Simulation summary

We ran RPBE on r²SCAN geometries on Na in solid solution in Ta (Im-3m, #229) (remark: the same calculation in r2SCAN missed its lab check on differences between solutes) and found that its equilibrium vacancy-mechanism diffusion activation energy Q, measured from its lowest-energy site is 3.20 eV.